Calculated properties

crystal; system; functional; remark; binding energy E_b of the iridium 4f7/2 level with respect to the Fermi energy after calibration to one experimental line [eV]; E_B(Ir 4f7/2) − E_B(substrate Ir 4f7/2) [eV]
Ir(111), with a quarter layer of O in fcc hollows (2×2); "surface Ir atom (bonded to 9 Ir, and to 2 Si of the adsorbate; 1.3 Å below the adsorbate-free surface's top heavy atom) beside reacted Si2H6 (split into HOSi (with O from the slab, on Ir), 4 × H (on Ir) and SiH (on Ir and O)), coverage 0.98 per nm²"; PBEsol ΔSCF on r2SCAN+rVV10 geometries; "its lab check passed, but had no case like this; other products may be lower"; 60.39; -0.42